Calculated properties

the (11-20) CuGaMn surface [#187] (8.1 Å thick film) was studied in PBEsol, where its electronic density of states near the Fermi level (within about 0.2 eV) equals 0.709 states/eV per atom, its spin polarization near E_F equals -45.77 % and its largest atomic spin magnetic moment equals 3.350 μB.
Within rVV10, S2Se4Sn2Ti [#12] is found to have an electronic density of states near the Fermi level (within about 0.2 eV) of 0.316 states/eV per atom, a Voigt–Reuss–Hill shear modulus of 16.46 GPa, a Hill-averaged Young's modulus of 42.77 GPa and a Poisson's ratio from the Hill-averaged bulk and shear moduli of 0.299.
The (110) surface of Ti2WRh [P4/mmm] (4.4 Å film) was studied in PBEsol, where its electronic density of states near the Fermi level (within about 0.2 eV) equals 1.490 states/eV per atom.
Within HSE03, the (001) surface of TiMoSi4 [C2/m] (14.1 Å film) is found to have an electronic density of states near the Fermi level (within about 0.2 eV) of 0.426 states/eV per atom.
Within HSE06, the (100) CrV5W2 surface [#139] (4.2 Å thick film) (remark: doubtful) is found to have an electronic density of states near the Fermi level (within about 0.2 eV) of 1.170 states/eV per atom.
the (001) Au2LaNi surface [#63] (15.0 Å thick film) was studied in HSE06, where its electronic density of states near the Fermi level (within about 0.2 eV) equals 0.347 states/eV per atom.
Within r2SCAN, PdPt4Zn5 [#123] is found to have an electronic density of states near the Fermi level (within about 0.2 eV) of 0.211 states/eV per atom.
the (10-11) Mo6Ni7 surface [#166] (8.0 Å thick film) was studied in HSE06, where its electronic density of states near the Fermi level (within about 0.2 eV) equals 0.733 states/eV per atom.
the (11-20) C2Nb3P2Ti surface [#156] (8.1 Å thick film) was studied in r2SCAN+SOC, where its electronic density of states near the Fermi level (within about 0.2 eV) equals 0.503 states/eV per atom.
the (001) LaLiSn2 surface [#63] (11.3 Å thick film) was studied in PBEsol, where its electronic density of states near the Fermi level (within about 0.2 eV) equals 0.451 states/eV per atom.
Within r2SCAN+rVV10, HfSeTa [#129] is found to have an electronic density of states near the Fermi level (within about 0.2 eV) of 0.564 states/eV per atom.
Ba2Ag6In [P-3m1] was studied in r2SCAN, where its electronic density of states near the Fermi level (within about 0.2 eV) equals 0.430 states/eV per atom.
Within PBEsol, Al3Co2Ni [#156] is found to have an electronic density of states near the Fermi level (within about 0.2 eV) of 0.720 states/eV per atom, a spin polarization near E_F of -46.47 %, a Voigt–Reuss–Hill shear modulus of 64.18 GPa, a Hill-averaged Young's modulus of 168.0 GPa, an elastic stiffness c11 of 227.2 GPa and an elastic stiffness c12 of 108.3 GPa.
the (110) Ni4Si surface [#87] (15.3 Å thick film) was studied in LDA, where its electronic density of states near the Fermi level (within about 0.2 eV) equals 1.185 states/eV per atom.
The (10-10) surface of Mn2ZnC [P63/mmc] (9.7 Å film) was studied in PBEsol, where its electronic density of states near the Fermi level (within about 0.2 eV) equals 0.705 states/eV per atom, its spin polarization near E_F equals 4.01 % and its largest atomic spin magnetic moment equals 2.678 μB.
the (100) CaSi2Zn2 surface [#139] (4.2 Å thick film) was studied in r2SCAN+D3(BJ)-ATM (remark: doubtful), where its electronic density of states near the Fermi level (within about 0.2 eV) equals 0.396 states/eV per atom.
Within r2SCAN, a (001)-oriented film of CuNiTe (ca. 12 Å thick, in the ordered crystal's own setting) is found to have an electronic density of states near the Fermi level (within about 0.2 eV) of 0.606 states/eV per atom.
Within vdW-DF3-opt2, a (001) film of TiPd2 (about 9 Å thick, with Au for the outermost Pd) is found to have an electronic density of states near the Fermi level (within about 0.2 eV) of 0.968 states/eV per atom.
Within HSE06, the (100) As2InPd7Sb2 surface [#12] (8.1 Å thick film) is found to have an electronic density of states near the Fermi level (within about 0.2 eV) of 0.269 states/eV per atom.
the (110) Hf2RhRu surface [#123] (6.8 Å thick film) was studied in LDA, where its electronic density of states near the Fermi level (within about 0.2 eV) equals 0.592 states/eV per atom.
Within LDA (VWN), a nanosheet of MnS2 (manganese disulfide) [#164] (3 monolayers) is found to have an electronic density of states near the Fermi level (within about 0.2 eV) of 0.445 states/eV per atom, a spin polarization near E_F of -20.60 % and a largest atomic spin magnetic moment of 2.798 μB.
the (010) As5PSc6 surface [#12] (5.7 Å thick film) was studied in PBEsol, where its electronic density of states near the Fermi level (within about 0.2 eV) equals 0.505 states/eV per atom.
the (010) C3MoTaTi surface [#12] (4.6 Å thick film) was studied in MS-PBEl, where its electronic density of states near the Fermi level (within about 0.2 eV) equals 0.489 states/eV per atom.
FeHfNiSi2 [#119] was studied in BEEF-vdW, where its electronic density of states near the Fermi level (within about 0.2 eV) equals 0.569 states/eV per atom.
Within PBEsol, the (10-10) surface of MgAu2Ga [P63/mmc] (7.6 Å film) (remark: doubtful) is found to have an electronic density of states near the Fermi level (within about 0.2 eV) of 0.350 states/eV per atom.
the (100) Hf2NbO8Ti surface [#65] (10.1 Å thick film) was studied in MS-PBEl, where its electronic density of states near the Fermi level (within about 0.2 eV) equals 0.140 states/eV per atom, its spin polarization near E_F equals 99.42 % and its largest atomic spin magnetic moment equals 0.895 μB.
Within rev-vdW-DF2, the (10-10) La2Rh3Zn surface [#194] (14.5 Å thick film) is found to have an electronic density of states near the Fermi level (within about 0.2 eV) of 0.691 states/eV per atom.
Within PBEsol, the (10-10) CrFe3Sb4 surface [#164] (10.2 Å thick film) is found to have an electronic density of states near the Fermi level (within about 0.2 eV) of 1.062 states/eV per atom, a spin polarization near E_F of -42.34 % and a largest atomic spin magnetic moment of 2.954 μB.
the (001) NbTi2 surface [#139] (13.1 Å thick film) was studied in HISS, where its electronic density of states near the Fermi level (within about 0.2 eV) equals 1.321 states/eV per atom.
the (110) As5HfLa4 surface [#79] (13.3 Å thick film) was studied in r2SCAN+SOC, where its electronic density of states near the Fermi level (within about 0.2 eV) equals 0.253 states/eV per atom.
The (11-20) surface of Mg4Ag3Ge [R-3m] (9.3 Å film) was studied in r2SCAN, where its electronic density of states near the Fermi level (within about 0.2 eV) equals 0.307 states/eV per atom.
Within BEEF-vdW, the (100) Cu3Ge2Sr surface [#12] (7.1 Å thick film) (remark: doubtful) is found to have an electronic density of states near the Fermi level (within about 0.2 eV) of 0.504 states/eV per atom.